Calculated properties

* Si$_{3}$N$_{4}$(10$\bar{1}$0) (β), bare then modified, 2 N ⟶ 3 O at 6.0 nm⁻², recoil ejection of SiO from the surface, outward-normal kick to the whole SiO group incl. shared ligands, 3 Si-O and 1 O-Si bonds to the surface, Si 2.42 Å below the highest atom, 1.32 nm² cell, 0 K, single trajectory at 29.02 eV recoil: r2SCAN molecular dynamics restoring force on SiO at 47.76 fs 4.07 eV/Å, restoring force on SiO at 63.71 fs 3.16 eV/Å, restoring force on SiO at 87.63 fs 0.86 eV/Å, restoring force on SiO at 124.79 fs 0.13 eV/Å